Computed values

Formula; System; Theory; Remark; Result
InGaZnO4 (amorphous, quench rate = 3 K/ps); "O atom (bonded to 2 Ga and 1 Zn; 3.00 Å from the defect) at an O vacancy (charge +2; the missing O was bonded to 1 In and 2 Ga; nearest metals Ga at 2.4 Å, Zn at 2.7 Å, Ga at 2.7 Å, In at 2.8 Å and Zn at 2.8 Å)"; r2SCAN; "such values missed their lab check; a learned potential made the glass"; "C_Q(¹⁷O) 5.27 MHz; ηQ 0.80"
amorphous In-Ga-Zn-O (In:Ga:Zn = 1:3:2); O atom (bonded to 1 In, 1 Ga and 2 Zn at 1.82 to 2.32 Å), defect-free, melt-quenched sample 4; r²SCAN with semicore states; "such values missed their lab check; a learned potential made the glass; the sign means little, as η is near 1"; C_Q(¹⁷O) 3.09 MHz
amorphous In-Ga-Zn-O (In:Ga:Zn = 3:1:2); O atom (bonded to 3 In and 1 Ga at 1.89 to 2.37 Å), defect-free, melt-quenched sample 2; r2SCAN; "such values missed their lab check; a learned potential made the glass; the sign means little, as η is near 1"; "C_Q(¹⁷O) 2.38 MHz; ηQ 0.97"